First-principles data

- PtSn2S5Se, 2D sheet: HSE06 (remark: doubtful) EA 4.5 eV
- SrCu2SiS4 (space group I-42m), (100) surface, 6.1 Å film: r²SCAN EA 3.3 eV
- InAl2AsSb2 (space group Imm2), (010) surface, 19.4 Å film: HISS EA 4.1 eV
- MgZn2Te3 (space group C2221), (110) surface, 17.7 Å film: HSE06 EA 3.5 eV
- AgBr3 (11-20) (space group R-3m), 8.4 Å thick layer: PBEsol EA 5.4 eV
- CoTeMoO6, V(Co) (q = 0) center in a sheet, 36 atoms per supercell: r2SCAN+rVV10 (remark: not the ground state; doubtful) EA 7.3 eV
- Ag5F3Br2 (100) (space group C2/m), 15.4 Å thick layer: r²SCAN EA 5.3 eV
- MgK2GeS4 (100) (space group C2), 3.5 Å thick layer: r²SCAN EA 3.1 eV
- In2Ba3O4S2 (101) (space group I4/mmm), 8.4 Å thick layer: PBEsol EA 4.0 eV
- NbSe2I2 (space group C2/m), 2D sheet, N = 2 layers: TASK EA 3.7 eV
- ordered LiBa0.5Ca0.5P (11-20) (space group P-3m1), 4.4 Å thick layer: HSE06 EA 2.1 eV
- Hg2SeTe (space group P-4m2), (100) surface, 6.7 Å film: r²SCAN EA 4.4 eV
- MgPb2S3 (space group Immm), (001) surface, 12.2 Å film: HSE06 EA 3.1 eV
- trisodium bismuthide (0001) (space group P-3c1), 14.4 Å thick layer: HSE12s+SOC EA 2.6 eV
- magnesium metastannate (11-20) (space group R3c), 7.9 Å thick layer: PBEsol EA 5.6 eV
- strontium tellurate (001) (space group C2/c), 8.2 Å thick layer: PBEsol EA 4.4 eV
- SnCuAg2Se4 (100) (space group I-4), 11.7 Å thick layer: r²SCAN EA 5.2 eV
- cadmium diarsenide (001) (space group P41212), 10.3 Å thick layer: HISS EA 3.2 eV
- SnLiS2 (10-10) (space group R-3m), 4.3 Å thick layer: WC (remark: doubtful: a label or description may not fit the structure that was computed) EA 4.6 eV
- tetragonal silver tantalate (101), 8.0 Å thick layer: PBEsol EA 4.3 eV
- potassium monouranate (001) (space group I4/mmm), 6.6 Å thick layer: r²SCAN EA 1.9 eV
- NiY6Br10 (010) (space group P-1), 8.1 Å thick layer: HSE06 EA 3.0 eV
- FrVTe2 (space group C2/c), (001) surface, 8.5 Å film: r²SCAN EA 4.0 eV
- Zn2NBr (100) (space group Pna21), 12.4 Å thick layer: HISS+SOC EA 3.4 eV
- GaAuTe3 (010) (space group P-1), 12.8 Å thick layer: HISS EA 4.5 eV
- TaTlRa2O6 (110) (space group Fm-3m), 6.0 Å thick layer: HSE12s EA 4.4 eV
- AlAgMg2Se4 (100) (space group I-42m), 8.9 Å thick layer: HSEsol EA 4.5 eV
- bismuth pyrotitanate (110) (space group C2/m), 16.7 Å thick layer: HSE06 EA 3.1 eV
- In2SSe2, Te(Se) center (site 1 of 2) in a sheet, 1 out of 8: LAK EA 4.2 eV
- ordered Rb0.5K0.5CdAs (11-20) (space group P-3m1), 11.3 Å thick layer: HISS EA 3.1 eV
- ZnCaSbH (11-20) (space group R-3m), 6.5 Å thick layer: TM EA 3.5 eV
- Ba2PdO3 (space group Immm), (001) surface, 13.2 Å film: r²SCAN EA 2.0 eV